Calculated properties

crystal & system & functional & remark & initial-state O 1s binding-energy shift caused by the defect (one atom 1.6 Å from the defect's centre) [eV] & initial-state O 1s binding-energy shift caused by the defect (one atom 1.7 Å from the defect's centre) [eV] & initial-state Zr 3d binding-energy shift caused by the defect (one atom 2.2 Å from the defect's centre, the lower in value of 2 sorts there) [eV] & initial-state Zr 3d binding-energy shift caused by the defect (one atom 2.2 Å from the defect's centre, the higher in value of 2 sorts there) [eV] & initial-state O 1s binding-energy shift caused by the defect (one atom 2.2 Å from the defect's centre) [eV] & initial-state Zr 3d binding-energy shift caused by the defect (one atom 2.3 Å from the defect's centre) [eV] \\
\hline
a-ZrO₂ on a-Al₂O₃ & O vacancy (charge +2; 4.1 Å into the amorphous ZrO2 from the interface; nearest its centre are O at 1.6 Å, O at 1.7 Å and Zr at 2.2 Å) in a stack & PBEsol on HSE06 geometries & atoms' shifts narrowly missed their lab check; one small model of the interface; includes a wider rearrangement of the stack & 0.32 & 0.27 & 0.07 & 0.50 & 0.33 & 0.20 \\